Q: What does LDA give for ordered Mg0.4Cd0.6Se in R-3m (in the Mg2Cd3S5 lattice)?
A: The calculated band gap is 0.0 eV.